First-principles data

We ran r2SCAN on HSE06 geometries on a vacancy of Si in β-Si3N4 [P63/m] (charge 0, spin 1, about Cs symmetry, nucleus: N with 1 N at 1.50 Å and 2 Si at 1.73 to 1.77 Å, part of the defect, 3.86 Å from the atom with the most spin) (remark: in a test radical the isotropic part was over 25% off the all-electron value) and found that its isotropic part of the nitrogen-14 hyperfine tensor is -0.23 MHz and its dipolar hyperfine coupling T of ¹⁴N (A∥ = A_iso + 2T) is 0.06 MHz.